DFT results

Ba$_4$Br$_2$C$_2$ClIN$_4$ [P1] by TM (remark: doubtful: it includes the strain energy of another functional's geometry) → energy of mixing from Ba2CN2BrI and Ba2CN2BrCl in the Cm structure 1.551 meV/atom